DFT results

the gas-phase reaction NbO(NEtMe)3 → NbO(NEtMe)2 + NEtMe | PBE0-D3(BJ) | Nb-N distance to the leaving ligand in the reactant 1.992 Å | total Wiberg-Mayer bond order to the leaving ligand 0.93 | relaxed force constant of the bond that breaks 319 N/m | Bader charge on the leaving ligand in the reactant -0.50 e | electronic dissociation energy to unrelaxed fragments 387 kJ/mol
gas-phase reaction NbCl5(NH2Me) → NbCl5 + MeNH2 | PBE0-D3(BJ) | Nb-N distance to the leaving ligand in the reactant 2.347 Å | total Wiberg-Mayer bond order to the leaving ligand 0.36 | relaxed force constant of the bond that breaks 105 N/m | Bader charge on the leaving ligand in the reactant 0.13 e | electronic dissociation energy to unrelaxed fragments 160 kJ/mol
the gas-phase reaction NbCl4(NH2) → NbCl4 + NH2 | PBE0-D3(BJ) | Nb-N distance to the leaving ligand in the reactant 1.938 Å | total Wiberg-Mayer bond order to the leaving ligand 1.17 | relaxed force constant of the bond that breaks 376 N/m | Bader charge on the leaving ligand in the reactant -0.38 e | electronic dissociation energy to unrelaxed fragments 369 kJ/mol
gas-phase reaction NbF4(NHtBu) → NbF4 + NHtBu | PBE0-D3(BJ) | Nb-N distance to the leaving ligand in the reactant 1.925 Å | total Wiberg-Mayer bond order to the leaving ligand 1.16 | relaxed force constant of the bond that breaks 388 N/m | Bader charge on the leaving ligand in the reactant -0.35 e | electronic dissociation energy to unrelaxed fragments 403 kJ/mol
gas-phase reaction NbF5(py) → NbF5 + pyridine, py: pyridine | PBE0-D3(BJ) | Nb-N distance to the leaving ligand in the reactant 2.320 Å | total Wiberg-Mayer bond order to the leaving ligand 0.34 | relaxed force constant of the bond that breaks 118 N/m | Bader charge on the leaving ligand in the reactant 0.15 e | electronic dissociation energy to unrelaxed fragments 166 kJ/mol
gas-phase reaction Nb(NtBu)(NH2)3 → Nb(NtBu)(NH2)2 + NH2 | PBE0-D3(BJ) | Nb-N distance to the leaving ligand in the reactant 1.997 Å | total Wiberg-Mayer bond order to the leaving ligand 0.96 | relaxed force constant of the bond that breaks 311 N/m | Bader charge on the leaving ligand in the reactant -0.56 e | electronic dissociation energy to unrelaxed fragments 425 kJ/mol
gas-phase reaction Nb(NEt2)5 → Nb(NEt2)4 + NEt2 | PBE0-D3(BJ) | Nb-N distance to the leaving ligand in the reactant 2.060 Å | total Wiberg-Mayer bond order to the leaving ligand 0.88 | relaxed force constant of the bond that breaks 231 N/m | Bader charge on the leaving ligand in the reactant -0.51 e | electronic dissociation energy to unrelaxed fragments 334 kJ/mol
the gas-phase reaction NbCl5(py) → NbCl5 + pyridine, py: pyridine | PBE0-D3(BJ) | Nb-N distance to the leaving ligand in the reactant 2.375 Å | total Wiberg-Mayer bond order to the leaving ligand 0.33 | relaxed force constant of the bond that breaks 95 N/m | Bader charge on the leaving ligand in the reactant 0.12 e | electronic dissociation energy to unrelaxed fragments 152 kJ/mol